{"compound": "rock-salt yttrium monoantimonide", "space_group": "Fm-3m", "method": "DFT-r2SCAN", "superconducting critical temperature Tc at μ* = 0.10 [K]": 0.00, "superconducting critical temperature Tc at μ* = 0.16 [K]": 0.00}
{"compound": "CaYRh2Zn", "space_group": "Imm2", "method": "DFT-r2SCAN", "Ca root mean square displacement (1D RMSD) at 298 K [Å]": 0.097, "Y root mean square displacement (1D RMSD) at 298 K [Å]": 0.095, "Rh root mean square displacement (1D RMSD) at 298 K [Å]": 0.097, "Zn root mean square displacement (1D RMSD) at 298 K [Å]": 0.100}
{"compound": "RbBe2PH2", "space_group": "Cmcm", "system": "at 300 K", "method": "DFT-r2SCAN", "median velocity of phonons carrying heat along the worst-conducting direction [km s⁻¹]": 2.0, "median lifetime of the phonons responsible for heat conduction along the hardest heat-flow direction [ps]": 22}
{"compound": "ferruccite (sodium fluoborate)", "method": "DFT-r2SCAN", "root-mean-square displacement of sodium atoms along a at 298 K [Å]": 0.155, "rms vibrational amplitude of Na in the b direction at 298 K [Å]": 0.134, "square root of the c-axis mean-square displacement (MSD) of Na at 298 K [Å]": 0.128, "root-mean-square displacement of boron atoms along a at 298 K [Å]": 0.127, "rms vibrational amplitude of B in the b direction at 298 K [Å]": 0.114, "square root of the c-axis mean-square displacement (MSD) of B at 298 K [Å]": 0.126}
{"compound": "Cd2TeSe", "space_group": "P-4m2", "method": "DFT-r2SCAN", "remark": "signs depend on the cell's orientation", "nonlinear optical coefficient d31 [pm/V]": 50.0}
{"compound": "glaserite-type K₃HoV₂O₈", "method": "DFT-r2SCAN", "remark": "4f levels left out", "E_above_hull [meV/atom]": 0.0, "D_calc [g cm⁻³]": 3.75}
{"compound": "orthorhombic Ge2 N2 O1", "space_group": "Cmc2₁", "system": "hole transport", "method": "HSE06 with spin–orbit coupling", "peak thermoelectric power factor per relaxation time at room temperature [×10¹⁰ W/(m K² s)]": 12, "peak thermoelectric power factor per relaxation time at 600 K [×10¹⁰ W/(m K² s)]": 26, "peak thermoelectric power factor per relaxation time at 900 K [×10¹⁰ W/(m K² s)]": 35}
{"compound": "trigonal O1 Rb6 Te2", "space_group": "P-3m1", "system": "at 300 K", "method": "r2SCAN+rVV10", "phonon thermal conductivity along the a axis [W/m-K]": 0.66, "lattice thermal conductivity along the b axis [W/m-K]": 0.66, "κL,c [W/m-K]": 0.59}
{"compound": "Ta5Mo4Mn", "space_group": "P4/mmm", "method": "PBEsol with spin–orbit coupling", "temperature coefficient of resistance (TCR) at room temperature [% per K]": 0.37, "ρ(77 K) [micro-ohm cm]": 0.69, "resistivity of a 8 nm nanowire along the most favorable of the three axes at room temperature [micro-ohm cm]": 14, "current-weighted electron mean free path at room temperature [nm]": 16, "τ_Drude (300 K) [fs]": 20, "electronic thermal conductivity from the Wiedemann–Franz law at room temperature [W/m-K]": 130}
{"compound": "monoclinic LiMn(SO₄)(OH) (lithium manganese hydroxysulfate)", "space_group": "P2₁/c", "method": "r2SCAN+U", "root-mean-square displacement of oxygen atoms along a at 298 K [Å]": 0.107, "rms vibrational amplitude of O in the b direction at 298 K [Å]": 0.107, "square root of the c-axis mean-square displacement (MSD) of O at 298 K [Å]": 0.111}
{"compound": "orthorhombic Ba3 F10 Zr1", "space_group": "Cmcm", "method": "DFT-r2SCAN", "mean force-constant self-term for Ba [N/m]": 107, "mean force-constant self-term for Zr [N/m]": 444, "mean force-constant self-term for F [N/m]": 93}
{"compound": "monoclinic Ca2 O5 Te1", "space_group": "C2/c", "system": "electrons as charge carriers", "method": "HSE06 with spin–orbit coupling", "peak thermoelectric power factor per relaxation time at room temperature [×10¹⁰ W/(m K² s)]": 3.0, "peak thermoelectric power factor per relaxation time at 600 K [×10¹⁰ W/(m K² s)]": 8.0, "peak thermoelectric power factor per relaxation time at 900 K [×10¹⁰ W/(m K² s)]": 14}